Crystal	Theory	Remark	Result
I4₁/amd HfSiO₄(100) covered by P3̄m1 La₂O₃(0001)	r²SCAN+rVV10	-	ideal work of separation 1.93 J/m²; closest atomic contact across the interface 2.00 angstrom; potential step due to the interface dipole -1.54 eV
P6₃mc CdS(112̄0) covered by P6/mmm BaAg₅(0001)	r²SCAN+rVV10	this method failed a lab check: work of separation	ideal work of separation 1.10 J/m²
P4/nmm HfSiS(001) on Fd-3m ZnAl2S4(100)	r²SCAN+rVV10	this method failed a lab check: work of separation	ideal work of separation 0.36 J/m²
Pca2₁ CoAsS(010) covered by Fm3̄m LiBr(100)	r²SCAN+rVV10	-	ideal work of separation 0.63 J/m²; closest atomic contact across the interface 2.44 angstrom; potential step due to the interface dipole -1.09 eV
V(110)–SrO-terminated SrTiO₃(001) (cubic perovskite structure) interface	r²SCAN+rVV10	this method failed a lab check: a work of adhesion's change between two substrates	ideal work of separation 1.53 J/m²; interfacial work of adhesion (bounded above by 2γ of the metal) 1.53 J/m²; Young's contact angle 118 degrees
R3̄m NaN₃(011̄2) covered by F4̄3m BP(110)	r²SCAN+rVV10	-	ideal work of separation 0.48 J/m²; closest atomic contact across the interface 1.61 angstrom; potential step due to the interface dipole 2.37 eV
Ga(010)–YAlO₃(001) (orthorhombic perovskite structure) interface	r²SCAN+rVV10	this method failed a lab check: a work of adhesion's change between two substrates	ideal work of separation 1.11 J/m²; interfacial work of adhesion (bounded above by 2γ of the metal) 1.11 J/m²; Young's contact angle 99 degrees
P3̄m1 CaCd₂Sb₂(0001) covered by P2/c InNbO₄(010)	r²SCAN+rVV10	-	ideal work of separation 0.83 J/m²; closest atomic contact across the interface 2.26 angstrom; potential step due to the interface dipole 0.50 eV
Immm Li₂PdO₂(001) covered by Fm3̄m CdO(100)	r²SCAN+rVV10	-	ideal work of separation 1.04 J/m²; closest atomic contact across the interface 1.93 angstrom; potential step due to the interface dipole 0.43 eV
I4̄2d AgGaTe₂(103) covered by I4̄2d CuInTe₂(103), fit 2	r²SCAN+rVV10	-	work of separation W_sep 1.17 J/m²; minimum atom–atom separation across the interface 2.58 angstrom; interface dipole barrier -0.36 eV
Cmc2₁ Si₂N₂O(010) covered by P4₁2₁2 TeO₂(101)	r²SCAN+rVV10	-	ideal work of separation 1.68 J/m²; closest atomic contact across the interface 1.59 angstrom; potential step due to the interface dipole 0.07 eV
P3̄m1 SnSe₂(0001) covered by Pnma Cd₂GeAs₄(100)	r²SCAN+rVV10	-	ideal work of separation 0.50 J/m²; closest atomic contact across the interface 2.93 angstrom; potential step due to the interface dipole -0.75 eV
Ima2 Ca₂Ga₂O₅(010) covered by F4̄3m SiC(110)	r²SCAN+rVV10	-	ideal work of separation 3.36 J/m²; closest atomic contact across the interface 1.64 angstrom; potential step due to the interface dipole 0.92 eV
Pmmn TaNi₃(010) covered by Fd3̄m ZrMo₂(111)	r²SCAN+rVV10	-	ideal work of separation 5.38 J/m²; closest atomic contact across the interface 2.30 angstrom; contact potential -0.08 eV
Fm3̄m Pd(100) covered by P3̄m1 Ti₂O(011̄1)	r²SCAN+rVV10	-	ideal work of separation 4.45 J/m²; closest atomic contact across the interface 2.36 angstrom; contact potential -1.56 eV
I41/amd Sn(100) on Pm-3m SrMg(110)	r²SCAN+rVV10	-	ideal work of separation 1.45 J/m²; closest atomic contact across the interface 2.98 angstrom; contact potential 1.13 eV
R3̄m BaNiF₆(112̄0) covered by Im3̄m Ta(111)	r²SCAN+rVV10	this method failed a lab check: work of separation	ideal work of separation 4.40 J/m²
P3̄m1 La₂O₃(011̄1) covered by P6̄m2 LiPd(101̄0)	r²SCAN+rVV10	this method failed a lab check: work of separation	ideal work of separation 1.27 J/m²
Pca2₁ ZrO₂(100) covered by P4/mmm K₂PdCl₄(001)	r²SCAN+rVV10	-	ideal work of separation 0.21 J/m²; closest atomic contact across the interface 2.70 angstrom; potential step due to the interface dipole -0.76 eV
Ir(111) on TaN-ended TaN(0001) (ε-TaN structure)	r²SCAN+rVV10	this method failed its lab check	ideal work of separation 2.62 J/m²; interfacial work of adhesion (bounded above by 2γ of the metal) 2.62 J/m²; Young's contact angle 96 degrees
Cc BiScO₃(010) covered by Cmcm ScGe₂(021)	r²SCAN+rVV10	this method failed a lab check: work of separation	ideal work of separation 1.43 J/m²
Pm-3m ZrRu(100) on Fm-3m MgO(100)	r²SCAN+rVV10	this method failed a lab check: work of separation	ideal work of separation 1.39 J/m²
Pm3̄m RuAl(100) covered by Pm3̄m Sc₃InN(100)	r²SCAN+rVV10	-	ideal work of separation 4.35 J/m²; closest atomic contact across the interface 2.30 angstrom; contact potential -1.00 eV
R3̄c IrF₃(112̄0) covered by P6̄m2 NbN(101̄0)	r²SCAN+rVV10	this method failed a lab check: work of separation	ideal work of separation 2.04 J/m²
P4̄m2 InGaAs₂(100) [zincblende (110)] covered by P4₂/mnm MgH₂(110)	r²SCAN+rVV10	-	ideal work of separation 0.53 J/m²; closest atomic contact across the interface 1.63 angstrom; potential step due to the interface dipole -0.17 eV
I4/mmm Ca₂ZnN₂(001) covered by I4/mmm WSi₂(001)	r²SCAN+rVV10	this method failed a lab check: work of separation	ideal work of separation 1.25 J/m²
R3̄m Ca₂Pt₃O₈(0001) covered by P6₃/m Ba₄Ta₂O₉(0001)	r²SCAN+rVV10	-	ideal work of separation 1.19 J/m²; closest atomic contact across the interface 2.31 angstrom; potential step due to the interface dipole -2.18 eV
P31c Si₃N₄(101̄0) covered by P2₁/c Pb₂O₃(100)	r²SCAN+rVV10	-	ideal work of separation 2.32 J/m²; closest atomic contact across the interface 1.63 angstrom; potential step due to the interface dipole -1.62 eV
P1̄ HfZrO₄(001) [baddeleyite (001)] covered by P6̄m2 MoP(101̄0)	r²SCAN+rVV10	this method failed a lab check: work of separation	ideal work of separation 1.02 J/m²
P6̄2m NaO(101̄0) covered by Pm3̄m CsHgF₃(100)	r²SCAN+rVV10	-	ideal work of separation 1.32 J/m²; closest atomic contact across the interface 2.16 angstrom; potential step due to the interface dipole 1.20 eV
R-3m CuRhO2(01-12) on I-42m Cu2ZnSiTe4(001)	r²SCAN+rVV10	-	ideal work of separation 1.00 J/m²; closest atomic contact across the interface 1.97 angstrom; potential step due to the interface dipole 0.47 eV
I4mm BaSrTi₂O₆(100) [perovskite (110)] covered by Cmc2₁ BaMgF₄(010)	r²SCAN+rVV10	-	ideal work of separation 0.76 J/m²; closest atomic contact across the interface 2.58 angstrom; potential step due to the interface dipole -0.10 eV